{"compound": "ordered In₀.₅Ga₀.₅S", "space_group": "#31", "method": "DFT-LDA", "hole effective mass (harmonic mean over directions) [mₑ]": 0.396, "G_Hill [GPa]": 28.44, "Young's modulus (Voigt–Reuss–Hill average) [GPa]": 70.24, "Poisson's ratio ν_H in the Hill approximation": 0.235, "longitudinal sound velocity v_l (polycrystalline) [km s⁻¹]": 4.018}
{"compound": "ordered NaIn₂I₀.₅Cl₂.₅", "space_group": "#12", "method": "SCAN", "remark": "doubtful: it includes the strain energy of another functional's geometry", "energy relative to the composition-weighted average of NaIn₂I₃ and NaIn₂Cl₃ in their Immm forms [meV/atom]": 5.321}
{"compound": "TaNb₃Mo₃Al", "space_group": "#146", "method": "HISS", "electronic density of states near the Fermi level (within about 0.2 eV) [states/eV per atom]": 0.499}
{"compound": "rock-salt ScS", "method": "GGA-PBEsol", "remark": "without LO-TO splitting", "highest-frequency Γ mode without LO–TO splitting [1/cm]": 326}
{"compound": "In3GaSe2S2", "space_group": "R3m", "method": "HSE06+D3(BJ)", "cell volume per atom [Å³/atom]": 26}
{"compound": "ordered Ga₀.₅Al₀.₅N", "space_group": "#166", "system": "uniaxial strain ∥ [0001]: +0.75%", "method": "DFT-LDA", "cell volume per atom [Å³/atom]": 9}
{"compound": "ordered Mg₀.₂Cd₀.₈Se", "space_group": "#160", "system": "(0001) plane strained biaxially by +1.2%", "method": "HSE06 hybrid DFT", "remark": "without LO-TO splitting", "highest-frequency Γ mode without LO–TO splitting [1/cm]": 297}
{"compound": "NaRbK₂OI₂", "space_group": "#107", "method": "rSCAN", "remark": "doubtful", "hole effective mass (harmonic mean over directions) [mₑ]": 1.750}
{"compound": "HfTa2WO10", "space_group": "P4mm", "method": "DFT-LDA", "electron effective mass [mₑ]": 0.92}
{"compound": "ordered Ti₀.₅Zr₀.₅Cu", "space_group": "#99", "method": "HSE06 hybrid DFT", "cell volume per atom [Å³/atom]": 16}
{"compound": "LiBiTe₂", "space_group": "#166", "method": "PET-OMAD-S (machine-learned potential)", "ΔH_f [eV/atom]": -0.5}
{"compound": "PbCl4", "space_group": "I-42m", "system": "at 3 GPa", "method": "PET-OMat-S+D3(BJ) (machine-learned potential)", "remark": "without LO-TO splitting", "highest-frequency Γ mode without LO–TO splitting [1/cm]": 336}
{"compound": "AgTlS", "space_group": "#129", "method": "rev-vdW-DF2", "hole effective mass (harmonic mean over directions) [mₑ]": 0.694, "G_Hill [GPa]": 5.69, "Young's modulus (Voigt–Reuss–Hill average) [GPa]": 16.21, "elastic tensor component C11 [GPa]": 54.77, "elastic tensor component C12 [GPa]": 26.10}
{"compound": "MgCaO₂", "space_group": "#166", "system": "constrained to the MgCdO₂ lattice", "method": "LDA+U", "theoretical minimum direct band gap [eV]": 4.810}
{"compound": "NaAg₃HfS₄", "space_group": "#215", "system": "[001], [110] shear strain component = +2.25%", "method": "r2SCAN meta-GGA", "remark": "without LO-TO splitting", "highest-frequency Γ mode without LO–TO splitting [1/cm]": 368}
{"compound": "MoVC", "space_group": "#122", "experiment": "MoVC (hexagonal): band gap = 0 eV (a metal, no gap)", "method": "mBEEF", "theoretical E_g [eV]": 0.0}
{"compound": "rock-salt MgSe", "space_group": "Fm-3m", "system": "-1.5% uniaxial strain along [111]", "experiment": "unstrained MgSe (rock salt, Fm-3m): refractive index = 2.44 (at 589 nm); unstrained MgSe (rock-salt, Fm-3m): electronic permittivity = 5.95", "method": "GGA-PBEsol", "average high-frequency dielectric constant": 6.631, "long-wavelength refractive index n_∞ averaged over polarisation directions": 2.575, "birefringence n_∥ − n_⊥ relative to the optic axis": -0.004}
{"compound": "Mg2Zn3S4Se", "space_group": "R3m", "method": "r2SCAN meta-GGA", "hole effective mass (harmonic mean over directions) [mₑ]": 0.452}
{"compound": "Y₃RhZn₂", "space_group": "#123", "method": "BEEF-vdW", "lowest ω_opt(Γ) (< 0 if imaginary) [1/cm]": 64.86}
{"compound": "PtPd₂Cu", "space_group": "#123", "method": "r2SCAN meta-GGA", "phonon resistivity ρ_ph perpendicular to c at T = 300 K [uOhm cm]": 6.988, "phonon contribution to the c-axis resistivity at 300 K [uOhm cm]": 6.032, "electron-phonon coupling parameter": 0.339, "electronic mean free path at T = 300 K [nm]": 14.04}
{"compound": "Gd₃GaO", "space_group": "#221", "system": "uniaxial ε_[001] = -3.6%, ε_⊥ = 0", "method": "HSE12s", "remark": "not the ground state", "electronic density of states near the Fermi level (within about 0.2 eV) [states/eV per atom]": 0.449, "spin polarization near E_F [%]": 35.72, "highest spin magnetic moment among all atomic sites [μ_B]": 7.179, "E_strained − E_unstrained [meV/atom]": 13.56, "uniaxial stress (+ tensile, − compressive) [GPa]": -5.673}
{"compound": "Sc₂O₂Se", "space_group": "#164", "system": "uniaxial strain ∥ [0001]: -1%", "method": "rSCAN", "theoretical minimum direct band gap [eV]": 2.496}
{"compound": "RuIr₃", "space_group": "#221", "method": "r2SCAN meta-GGA", "ρ(300 K) [uOhm cm]": 6}
{"compound": "Ru₂CoAl₃", "space_group": "#123", "method": "PET-OMat-S (machine-learned potential)", "remark": "without LO-TO splitting", "highest-frequency Γ mode without LO–TO splitting [1/cm]": 360}